Calculated properties

Within HSE06, substitutional C on the Si site near the SiO2/4H-SiC(11-20) interface (site in the amorphous SiO2 film, 2.1 Å off interface 2, CN = 4 (O)) (remark: one site in one model; includes a wider rearrangement of the stack; involves a charge that breaks a bond of the interface's own; this method missed its lab check) is found to have a thermodynamic charge-state transition energy (0/-1) measured from the valence band top of 4H-SiC of 1.72 eV, an E_C − E(0/-1) for 4H-SiC of 1.42 eV, a thermodynamic transition level ε(0/-1) relative to the valence band maximum of amorphous SiO2 of 3.87 eV and an E_C − E_t (0/-1, a-SiO2) of 3.60 eV.